Simulation summary

At the B2GP-PLYP-D3(BJ)//ωB97X-D3(BJ) level, the gas-phase dissociative electron attachment e⁻ + Co(C2Me2)(CO)2(NO) → Co(C2Me2)(CO)2⁻ + NO (C2Me2: 2-butyne) (remark: not checked against measurements; the double hybrid and the other functionals disagree) shows an E$_{th}$ (thermochemical, 0 K) of -3.10 eV.
According to ωB97M-V//ωB97X-D3(BJ), the gas-phase dissociative ionization e⁻ + LaCl3(NMe3) → LaCl2(NMe3) + Cl⁺ + 2 e⁻ (remark: not checked against measurements) has an E$_{th}$ (thermochemical, 0 K) of 18.74 eV.
According to PBE0-D3(BJ)//ωB97X-D3(BJ), the gas-phase dissociative ionization e⁻ + ZrF2(NMe2) → ZrF2 + NMe2⁺ (rearranged) + 2 e⁻ (remark: not checked against measurements; a ground state's spin is unsure) has an E$_{th}$ (thermochemical, 0 K) of 9.92 eV.
At the PBE0-D3(BJ)//ωB97X-D3(BJ) level, the gas-phase dissociative electron attachment e⁻ + MoCl5(NiPr2) → MoCl4(NiPr2)⁻ + Cl (remark: not checked against measurements) shows an E$_{th}$ (thermochemical, 0 K) of -2.20 eV.
According to PBE0-D3(BJ)//ωB97X-D3(BJ), the gas-phase dissociative electron attachment e⁻ + Hf(OMe)4(py) → Hf(OMe)3(py)⁻ (rearranged) + OCH3 (py: pyridine) (remark: not checked against measurements) has an E$_{th}$ (thermochemical, 0 K) of 3.26 eV.
At the r²SCAN-D4//ωB97X-D3(BJ) level, the gas-phase dissociative ionization e⁻ + Cu(acac)(thf) → Cu(acac) + THF⁺ + 2 e⁻ (acac: acetylacetonato, thf: tetrahydrofuran) (remark: not checked against measurements) shows an E$_{th}$ (thermochemical, 0 K) of 9.90 eV.
According to PBE0-D3(BJ)//ωB97X-D3(BJ), the gas-phase dissociative electron attachment e⁻ + Co(CO)(NO)(NMe3) → Co(CO)(NMe3) + NO⁻ (remark: not checked against measurements) has an E$_{th}$ (thermochemical, 0 K) of 1.67 eV.
At the r²SCAN-D4//ωB97X-D3(BJ) level, the gas-phase dissociative ionization e⁻ + MnCp(CO)2(CNMe) → Mn(CO)2(CNMe) + Cp⁺ + 2 e⁻ (CNMe: methyl isocyanide) (remark: the double hybrid and the other functionals disagree) shows an E$_{th}$ (thermochemical, 0 K) of 12.82 eV.
At the B2GP-PLYP-D3(BJ)//ωB97X-D3(BJ) level, the gas-phase dissociative ionization e⁻ + Mo(C2Me2)(CO)5 → Mo(C2Me2)(CO)4⁺ + CO + 2 e⁻ (C2Me2: 2-butyne) (remark: not checked against measurements) shows an E$_{th}$ (thermochemical, 0 K) of 8.44 eV.
At the r²SCAN-D4//ωB97X-D3(BJ) level, the gas-phase dissociative ionization e⁻ + ScCl3(NMe3) → ScCl2(NMe3)⁺ + Cl + 2 e⁻ (remark: not checked against measurements) shows an E$_{th}$ (thermochemical, 0 K) of 11.24 eV.
At the r²SCAN-D4//ωB97X-D3(BJ) level, the gas-phase dissociative ionization e⁻ + ZrH(vinyl)3 → Zr(vinyl)3⁺ (rearranged) + H + 2 e⁻ (remark: not checked against measurements) shows an E$_{th}$ (thermochemical, 0 K) of 8.44 eV.
At the CCSD(T)//ωB97X-D3(BJ) level, the gas-phase dissociative electron attachment e⁻ + WF4(OH) → WF3(OH) + F⁻ (remark: not checked against measurements) shows an E$_{th}$ (thermochemical, 0 K) of 1.41 eV.
According to B2GP-PLYP-D3(BJ)//ωB97X-D3(BJ), the gas-phase dissociative electron attachment e⁻ + CoCp(PMe3) → Co(PMe3) + Cp⁻ (remark: not checked against measurements; a ground state's spin is unsure) has an E$_{th}$ (thermochemical, 0 K) of 2.34 eV.
At the PBE0-D3(BJ)//ωB97X-D3(BJ) level, the dissociative ionization of the gas-phase pyridine adduct WOCl$_{4}$·py by electron impact into WCl$_{4}$·py⁺, neutral O and 2 electrons (py: pyridine) (remark: not checked against measurements) shows an E$_{th}$ (thermochemical, 0 K) of 12.86 eV.
According to r²SCAN-D4//ωB97X-D3(BJ), the gas-phase dissociative electron attachment e⁻ + Ta(CH2SiMe3)Cl4 → TaCl4 + CH2SiMe3⁻ (remark: not checked against measurements) has an E$_{th}$ (thermochemical, 0 K) of 1.81 eV.
At the B2GP-PLYP-D3(BJ)//ωB97X-D3(BJ) level, the hmds⁻-forming DEA pathway of gaseous AsCl$_{2}$(hmds), e⁻ + AsCl$_{2}$(hmds) → AsCl$_{2}$ + hmds⁻ (hmds: bis(trimethylsilyl)amido) (remark: not checked against measurements) shows an E$_{th}$ (thermochemical, 0 K) of 0.71 eV.
At the CCSD(T)//ωB97X-D3(BJ) level, the gas-phase dissociative electron attachment e⁻ + AsPhCl2 → AsCl2⁻ + Ph (remark: not checked against measurements; a ground state's spin is unsure) shows an E$_{th}$ (thermochemical, 0 K) of 1.36 eV.
At the r²SCAN-D4//ωB97X-D3(BJ) level, the gas-phase reaction e + Fe(CO)$_{4}$(N$_{2}$) → N$_{2}$⁺ + Fe(CO)$_{4}$ + 2e (remark: the double hybrid and the other functionals disagree; a ground state's spin is unsure) shows an E$_{th}$ (thermochemical, 0 K) of 16.27 eV.
According to ωB97M-V//ωB97X-D3(BJ), the gas-phase dissociative ionization e⁻ + Cu(nacnac)(C2H4) → Cu(C2H4) + nacnac⁺ (rearranged) + 2 e⁻ (nacnac: N,N'-dimethyl-2,4-pentanediiminato) (remark: not checked against measurements) has an E$_{th}$ (thermochemical, 0 K) of 8.97 eV.
At the CCSD(T)//ωB97X-D3(BJ) level, the gas-phase dissociative electron attachment e⁻ + GeMe2(OMe)2 → GeMe2(OMe) + OCH3⁻ (remark: not checked against measurements) shows an E$_{th}$ (thermochemical, 0 K) of 2.65 eV.
At the CCSD(T)//ωB97X-D3(BJ) level, the gas-phase dissociative electron attachment e⁻ + Mo(NtBu)(OH) → Mo(OH)⁻ + NtBu (remark: not checked against measurements; some of this molecule's thresholds have a large triples correction) shows an E$_{th}$ (thermochemical, 0 K) of 4.39 eV.
At the CCSD(T)//ωB97X-D3(BJ) level, F⁻ formation from gaseous ZrF$_{4}$(C$_{2}$H$_{4}$) by electron-induced ion-pair dissociation, leaving ZrF$_{3}$(C$_{2}$H$_{4}$)⁺ (remark: not checked against measurements) shows an E$_{th}$ (thermochemical, 0 K) of 9.82 eV.
According to PBE0-D3(BJ)//ωB97X-D3(BJ), the gas-phase dissociative ionization e⁻ + MnCp(CO)(CNMe) → Mn(CO)(CNMe) + Cp⁺ + 2 e⁻ (CNMe: methyl isocyanide) (remark: not checked against measurements; a ground state's spin is unsure) has an E$_{th}$ (thermochemical, 0 K) of 11.58 eV.
According to B2GP-PLYP-D3(BJ)//ωB97X-D3(BJ), the gas-phase dissociative ionization e⁻ + Hf(allyl)(NMe2)3 → Hf(NMe2)3⁺ + allyl + 2 e⁻ (remark: not checked against measurements) has an E$_{th}$ (thermochemical, 0 K) of 8.23 eV.
According to CCSD(T)//ωB97X-D3(BJ), the gas-phase dissociative electron attachment e⁻ + Si(NH2)(OMe)3 → Si(NH2)(OMe)2⁻ + OCH3 (remark: not checked against measurements) has an E$_{th}$ (thermochemical, 0 K) of 4.14 eV.
According to PBE0-D3(BJ)//ωB97X-D3(BJ), the gas-phase dissociative ionization e⁻ + B(NH2)(NHtBu)2 → B(NH2)(NHtBu)⁺ + NHtBu + 2 e⁻ (remark: not checked against measurements) has an E$_{th}$ (thermochemical, 0 K) of 10.08 eV.
At the CCSD(T)//ωB97X-D3(BJ) level, Cl⁻ formation from gaseous CrOCl$_{4}$ by electron-induced ion-pair dissociation, leaving CrOCl$_{3}$⁺ (remark: not checked against measurements; some of this molecule's thresholds have a large triples correction) shows an E$_{th}$ (thermochemical, 0 K) of 6.65 eV.
At the CCSD(T)//ωB97X-D3(BJ) level, the gas-phase dissociative electron attachment e⁻ + HfCl4(NCMe) → HfCl3(NCMe) + Cl⁻ (NCMe: acetonitrile) (remark: not checked against measurements) shows an E$_{th}$ (thermochemical, 0 K) of 1.12 eV.
According to B2GP-PLYP-D3(BJ)//ωB97X-D3(BJ), the gas-phase dissociative ionization e⁻ + SiEt(NMe2) → SiEt + NMe2⁺ (rearranged) + 2 e⁻ (remark: not checked against measurements) has an E$_{th}$ (thermochemical, 0 K) of 9.73 eV.
According to CCSD(T)//ωB97X-D3(BJ), the gas-phase dissociative ionization e⁻ + ScCl2(OSiMe3) → ScCl2⁺ + OSiMe3 + 2 e⁻ (remark: not checked against measurements) has an E$_{th}$ (thermochemical, 0 K) of 13.23 eV.
At the B2GP-PLYP-D3(BJ)//ωB97X-D3(BJ) level, the gas-phase dissociative ionization e⁻ + Y(NMe2)2(OH) → Y(NMe2)(OH)⁺ + NMe2 + 2 e⁻ (remark: not checked against measurements) shows an E$_{th}$ (thermochemical, 0 K) of 8.89 eV.
At the CCSD(T)//ωB97X-D3(BJ) level, the gas-phase dissociative ionization e⁻ + B(CH2SiMe3)Cl2 → BCl2⁺ + CH2SiMe3 + 2 e⁻ (remark: not checked against measurements) shows an E$_{th}$ (thermochemical, 0 K) of 11.98 eV.